DFT results

When an O vacancy decorated with SH near the interface of amorphous Al2O3 on amorphous InGaZnO4 (0.2 Å into the amorphous InGaZnO4 from interface 1) is calculated with r²SCAN (remark: one site in one model; the passivant doesn't stay bonded at the defect; this method missed its lab check), the O–H separation at charge state +5 is 0.997 Å, the harmonic O-H stretch wavenumber, charge state +5 is 3078 cm⁻¹, the anharmonic oxygen-hydrogen stretching wavenumber, charge +5 is 2690 cm⁻¹, the harmonic O–deuterium stretch wavenumber, q = +5 is 2240 cm⁻¹ and the anharmonic O-D LVM wavenumber, q = +5 is 2040 cm⁻¹. When a (V_O + 2H) defect near the interface of amorphous Al2O3 with a MoS2 monolayer (1.5 Å into the amorphous Al2O3 from interface 1) is calculated with r2SCAN+rVV10 (remark: one site in one model; the passivant doesn't stay bonded at the defect; this method missed its lab check), the O–H separation at charge state +4 is 0.980 Å, the harmonic O-H stretch wavenumber, charge state +4 is 3432 cm⁻¹, the anharmonic oxygen-hydrogen stretching wavenumber, charge +4 is 3152 cm⁻¹, the harmonic O–deuterium stretch wavenumber, q = +4 is 2499 cm⁻¹ and the anharmonic O-D LVM wavenumber, q = +4 is 2351 cm⁻¹. When a complex of one nitrogen vacancy and 2 hydrogen atoms near the interface of SiO2 on the polar surfaces of GaN (1.3 Å into the GaN from interface 1, the Ga face, (0001), of GaN against SiO2) is calculated with r²SCAN (remark: one site in one model; the defect moves or rebonds away from this site; its depth differs with its charge; this method missed its lab check), the O–H separation at charge state +1 is 0.991 Å, the harmonic O-H stretch wavenumber, charge state +1 is 3213 cm⁻¹, the anharmonic oxygen-hydrogen stretching wavenumber, charge +1 is 2907 cm⁻¹, the harmonic O–deuterium stretch wavenumber, q = +1 is 2339 cm⁻¹ and the anharmonic O-D LVM wavenumber, q = +1 is 2178 cm⁻¹. When a three-N-backbonded Ga dangling bond plus OH near the interface between Si3N4 and the polar faces of GaN (0.6 Å into the GaN from interface 1, the Ga face, (0001), of GaN against Si3N4) is calculated with r²SCAN (remark: one site in one model; the passivant also bonds to other atoms; its depth differs with its charge; this method missed its lab check), the O–H separation at charge state 0 is 0.985 Å, the harmonic O-H stretch wavenumber, charge state 0 is 3330 cm⁻¹, the anharmonic oxygen-hydrogen stretching wavenumber, charge 0 is 3031 cm⁻¹, the harmonic O–deuterium stretch wavenumber, q = 0 is 2424 cm⁻¹ and the anharmonic O-D LVM wavenumber, q = 0 is 2267 cm⁻¹. When the near-interfacial B_Si defect with H incorporated in HfO2-on-Si(001) (0.0 Å into the amorphous HfO2 from interface 1, the upper (001) face of Si against HfO2) is calculated with r²SCAN (remark: one site in one model; the passivant doesn't stay bonded at the defect; this method missed its lab check), the O–H separation at charge state +2 is 0.966 Å, the harmonic O-H stretch wavenumber, charge state +2 is 3722 cm⁻¹, the anharmonic oxygen-hydrogen stretching wavenumber, charge +2 is 3528 cm⁻¹, the harmonic O–deuterium stretch wavenumber, q = +2 is 2710 cm⁻¹ and the anharmonic O-D LVM wavenumber, q = +2 is 2607 cm⁻¹.